Task: estimate the r2SCAN+rVV10 result for the band of the O-H stretch of hydrogen-bonded OH bonded to Si (one mode per cell) at the reacting site after the step O-MoOCl3* + NH3 → O-MoOCl2(NH2)* + HCl (earlier: MoOCl4 binds at O-H and loses Cl as HCl) on OH-terminated α-cristobalite SiO2(101) with 4.9 single Si-OH groups per nm² (lateral cell size 1.6 nm²) (remark: such values missed their lab check in r2SCAN+rVV10; the product may have lower forms; rough for a hydrogen-bonded group).
Answer: ν_anh (Morse estimate) 3215 cm-1

Task: estimate the r2SCAN+rVV10 result for the band of the O-H stretch of weakly hydrogen-bonded OH bonded to Ga and W (one mode per cell) at the reacting site before the step O-WF5* + H2O → O-WF4(OH)* + HF (earlier: WF6 binds at O-H and loses F as HF) on a-InGaZnO4 surface at a coverage of 6.9 OH/nm² (lateral cell size 1.2 nm²) (remark: such values missed their lab check in r2SCAN+rVV10; one small patch, and a learned potential made the glass; rough for a hydrogen-bonded group).
Answer: ν_anh (Morse estimate) 3448 cm-1